## third transition state in the aqueous cleavage of the Si-O bond of SiF3-OHf(OH)3 (a cluster model of a silicate of Hf) by acid hydrolysis with H3O⁺, 3 further explicit waters, etchant at 1 mol/L, associative path; at this point: Si-O breaks
ωB97M-V/SMD//B3LYP-D4 results
Si-O Wiberg bond order (bond to the leaving group): 0.14
intrinsic atomic orbital charge on the central Si: 2.08 e
intrinsic atomic orbital charge on the leaving O: -0.82 e

## β-Si3N4(0001) slab terminated by 6.0 NH2 and 6.0 NH per square nanometer of surface, Si atom (in C2H7NSi; bonded to H and N, and to N of the surface) of the adsorbed product of the step N-SiH(NMe2)2* + H → N-SiH(NMe2)* + HNMe2 (earlier: SiH(NMe2)3 binds at N-H and loses NMe2 as HNMe2), adsorption density 0.67 nm⁻²
r²SCAN on r²SCAN+rVV10 geometries results
remark: the product may have lower forms
Bader charge of Si (ground state): 2.13 e
Bader charge of Si (with the core hole, counting its charge): 1.89 e
local spin moment of Si (ground state): 0.23 μB
local spin moment of Si (with the core hole): 0.19 μB
adsorbate's gain of Bader electrons with the core hole (which overstates the charge transfer): 0.44

## hydroxylated m-HfO2(-111) with 2.3 terminal OH, 2.3 bridging OH and 2.3 H2O per nm², Cl atom (in Cl4Si2; bonded to Si; one of 4 alike) of reacted Si2Cl6 (split into Cl4Si2 (on O) and 2 × Cl (on Hf)), adsorption density 0.76 nm⁻²
PBEsol ΔSCF on r²SCAN+rVV10 geometries results
remark: its lab check passed, but had no case like this; other products may be lower
core-level Cl 2p3/2 binding energy (from the vacuum level of the adsorbate-free surface, calibrated to one measured line): 204.47 eV

## cubic yttria, Al_Y-v_O complex, charge state +2, at the Y site coordinated by 6 O at 2.25–2.33 Å
r²SCAN results
remark: such values missed their lab check
initial-state O 1s binding-energy shift from the perfect crystal (one atom 1.7 Å from the defect's centre): 1.06 eV
initial-state O 1s binding-energy shift from the perfect crystal (one atom 1.8 Å from the defect's centre): 0.93 eV
initial-state O 1s binding-energy shift from the perfect crystal (one atom 2.6 Å from the defect's centre): 0.60 eV
initial-state O 1s binding-energy shift from the perfect crystal (one atom 3.0 Å from the defect's centre, the lower in value of 2 sorts there): -0.21 eV
initial-state O 1s binding-energy shift from the perfect crystal (one atom 3.0 Å from the defect's centre, the higher in value of 2 sorts there): 0.81 eV
initial-state O 1s binding-energy shift from the perfect crystal (one atom 3.5 Å from the defect's centre): 0.76 eV

## otherwise clean AlN(10-10), reaction NH3(g) + Cl* → NH2* + HCl(g) (exchange with a surface group; the molecule's H atom bonds to the surface group's Cl atom, and the rest of the molecule stays on the surface) at a surface Al atom, a neighbouring N bears H, 1.23 nm² cell
HSE06-D3(BJ)//r²SCAN+rVV10 results
remark: not checked against measurements
adsorption energy before reaction (negative if bound): -2.20 eV
reaction energy (from the separated reactants to the separated products): 1.46 eV
reaction energy (from the separated reactants to the adsorbed products, before desorption): 0.63 eV
desorption energy of the gaseous product: 0.84 eV

## clean TiN(100) surface, etch step *NH2 + *NH → *N + NH3(g) (NH3 forming from NH2 and a neighbouring NH; once the site has reacted with 3 HBr), periodic surface cell, 1.16 nm² in area
rev-vdW-DF2//r²SCAN+rVV10 results
remark: not checked against measurements; its electronic state is in doubt; the initial surface may have a lower form; the reference surface relaxed to a lower form
reaction energy (to the adsorbed products, before desorption): -1.12 eV

## alpha-phase Al2O3 with a clean exposed (1-102) plane, ordered monolayer of the phosphonic acid C6H7O3P (R-PO(OH)2 → RPO3H* + H*, R = phenyl, H* on a surface anion)
BEEF-vdW on rev-vdW-DF2 geometries results
remark: not checked against measurements; a small difference, which magnifies errors; at one density or more, protons moved, so the layer isn't quite the equation's product
reaction energy per added molecule (on going from 2.74 to 4.11 per nm², negative if favourable): -3.6 eV

## c-boron nitride, Ni_B, charge -1, spin 1, about Cs symmetry, nucleus: N with 3 B at 1.49 to 1.51 Å and 1 Ni at 1.81 Å, 1.81 Å from the atom with the most spin
HSE results
net p spin on the atom (in its PAW sphere): 0.062 electrons

## amorphous In-Zn mixed oxide with a molar In-to-Zn ratio of 2:1, In atom (bonded to 5 O; to 6 O without the defect; 2.45 Å from the defect) at an O vacancy holding two H (charge +2; as one H on metal and a hydroxyl; the missing O was bonded to 4 In; nearest metals In at 1.9 Å, In at 2.0 Å, In at 2.4 Å, In at 2.6 Å and In at 3.3 Å)
LAK on r²SCAN geometries results
remark: such values missed their lab check, which had only other elements; a learned potential made the glass; includes a lasting rearrangement of the glass
quadrupole coupling C_Q of ¹¹⁵In: 268 MHz

## AbC/BcA-stacked HfSSe over HfSe2 (S, Hf and Se planes from the bottom up), anion positions in capital letters, lowest plane first, strained to remove the lattice mismatch
LDA results
remark: not checked against measurements; rough, as the gap is nearly or fully closed
energy relative to AbC AbC stacking: 39.02 meV per unit cell
interlayer spacing between the facing atomic planes: 3.034 Å
electrostatic potential step (vacuum above minus below): -103.1 mV
interlayer shear mode of rigid layers: 7.2 cm-1
interlayer breathing mode of rigid layers: 27.3 cm-1

## monoclinic (P21/c) HfO2 with S on 1.56% of the anion sites, no external stress, supercell composition Hf32O63S
r²SCAN results
remark: not checked against measurements
shortest edge of the pseudocubic cell: 5.119 Å
middle edge of the pseudocubic cell: 5.220 Å
longest edge of the pseudocubic cell: 5.265 Å

## bare rutile GeO2(110), etch step *Ge + *OH + HBr(g) → *Ge-Br + H2O(g) (HBr turning OH into H2O; once the site has reacted with 1 HBr), 1.07 nm² cell
HSE06-D3(BJ)//r²SCAN+rVV10 results
remark: not checked against measurements; a better way to the gas may need less; sensitive to the slab's thickness
desorption energy of the gaseous product: 2.07 eV